DFT results

| Formula | Symmetry | Case | Method | Result |
|---|---|---|---|---|
| Tl3NbSe4 | I-43m | temperature: 600, doping: 21 | a relaxation time of 10 fs in r2SCAN | (S²σ)_max for electron doping (CRTA, τ = 10 fs, T = 600 K) 56.5 μW/(cm K²); (S²σ)_max for hole doping (CRTA, τ = 10 fs, T = 600 K) 53.7 μW/(cm K²) |
| PtUO4 | C2/m | temperature: 600, doping: 20 | a relaxation time of 10 fs in r2SCAN with spin-orbit coupling | (S²σ)_max for electron doping (CRTA, τ = 10 fs, T = 600 K) 13.0 μW/(cm K²); (S²σ)_max for hole doping (CRTA, τ = 10 fs, T = 600 K) 42.3 μW/(cm K²) |
| CuNdOTe | P4/nmm, #129 | temperature: 600, doping: 20 | a relaxation time of 10 fs in r2SCAN with spin-orbit coupling | (S²σ)_max for electron doping (CRTA, τ = 10 fs, T = 600 K) 46.6 μW/(cm K²); (S²σ)_max for hole doping (CRTA, τ = 10 fs, T = 600 K) 17.4 μW/(cm K²) |
| MgLi2H4 | Pbam, #55 | - | Boltzmann transport at a constant relaxation time (r2SCAN's bands fitted to HSE06's, with spin-orbit coupling) | (S²σ)_max for electron doping (CRTA, τ = 10 fs, T = 600 K) 16.2 μW/(cm K²); doping-optimised n-type power factor along the most favourable axis at 600 K for a 10 fs scattering time 21.4 μW/(cm K²); (S²σ)_max for hole doping (CRTA, τ = 10 fs, T = 600 K) 50.9 μW/(cm K²); maximum p-type power factor along the best axis at 600 K (τ = 10 fs) 82.5 μW/(cm K²); m*_cond (n-type, n = 10²¹ cm⁻³, T = 600 K) 0.60 m_e; S (n-type, 10²¹ cm⁻³, 600 K, constant τ) -62 uV/K |
| CuH | P63mc, #186 | - | Boltzmann transport at a constant relaxation time (r2SCAN's bands fitted to HSE06's, with spin-orbit coupling) | (S²σ)_max for electron doping (CRTA, τ = 10 fs, T = 600 K) 25.5 μW/(cm K²); doping-optimised n-type power factor along the most favourable axis at 600 K for a 10 fs scattering time 63.1 μW/(cm K²); (S²σ)_max for hole doping (CRTA, τ = 10 fs, T = 600 K) 63.2 μW/(cm K²); maximum p-type power factor along the best axis at 600 K (τ = 10 fs) 86.9 μW/(cm K²); n-type conductivity mass at 600 K and a doping level of 10²⁰ cm⁻³ 0.37 m_e; CRTA Seebeck coefficient α at an n-type carrier density of 10²⁰ cm⁻³ and 600 K -178 uV/K |
| MgSrSbH | P3m1, #156 | temperature: 600, doping: 20 | a relaxation time of 10 fs in r2SCAN with spin-orbit coupling | (S²σ)_max for electron doping (CRTA, τ = 10 fs, T = 600 K) 51.4 μW/(cm K²); (S²σ)_max for hole doping (CRTA, τ = 10 fs, T = 600 K) 19.5 μW/(cm K²) |
| rhombohedral Sb2Te3 | R-3m, #166 | temperature: 600, doping: 21 | a relaxation time of 10 fs in r2SCAN with spin-orbit coupling | (S²σ)_max for electron doping (CRTA, τ = 10 fs, T = 600 K) 55.9 μW/(cm K²); (S²σ)_max for hole doping (CRTA, τ = 10 fs, T = 600 K) 51.4 μW/(cm K²) |
| MgBa2Cl6 | Fm-3m, #225 | temperature: 600, doping: 21 | a relaxation time of 10 fs in r2SCAN with spin-orbit coupling | (S²σ)_max for electron doping (CRTA, τ = 10 fs, T = 600 K) 16.2 μW/(cm K²); (S²σ)_max for hole doping (CRTA, τ = 10 fs, T = 600 K) 65.9 μW/(cm K²) |